Simulation summary

[r²SCAN+D3(BJ)] C10H10Br2CdN6O2 (space group P-1), lattice fixed to that of C10H10Cl2CdN6O2: theoretical E_g^dir = 2.372 eV
[SCAN] Mg3La3Pt2Pd (space group P-62m), ε_biax = +1% in the (0001) plane, all other strains zero: density of states within about 0.2 eV of the Fermi energy = 0.748 states/eV per atom
[r2SCAN] Ti3Ir2NiIn2Si (space group Ama2): ΔE_f = -0.6 eV per atom
[rev-vdW-DF2] Ti2ReSSe5 (space group Cm): mean atomic volume = 20 Å³/atom